crystal; space group; system; theory; remark; result
zinc-blende GaAs; F-43m; Te on As's site next to a vacancy of Ga, charge -2, atom: As with 3 Ga at 2.42 Å, 2.2 Å from the defect; r2SCAN ΔSCF; "such values missed their lab check; one k-point can split like atoms by about 0.3 eV"; "E_B(As 3d) − E_B(As 3d, perfect crystal) -1.14 eV; initial-state contribution to the As 3d core-level shift relative to the perfect crystal -1.13 eV; screening contribution to the As 3d binding-energy shift with respect to the pristine crystal -0.01 eV"
Al₂O₃/As-terminated In₀.₅Ga₀.₅As(001); -; "As atom (bonded to 1 H at 1.51 Å, 1 As at 2.44 Å, 1 Ga at 2.50 Å and 1 In at 2.71 Å; bonded to the added H; 1.4 Å into the In0.5Ga0.5As from the interface) at a regular As-As bond with added 2 H (charge +2; 1.1 Å into the In0.5Ga0.5As from the interface) in a stack"; HSE06 ΔSCF; "atoms' shifts narrowly missed their lab check; one small model of the interface; the alloy is an ordered stand-in; atoms move off their sites"; As 3d core-level shift relative to the same atom in the defect-free structure 1.45 eV